Mg2HfRh4Sn (P4/mmm) was studied in DFT (r2SCAN), where its optical dielectric constant (real part, 633 nm) equals 4.8 and its Im(ε) at 633 nm equals 20.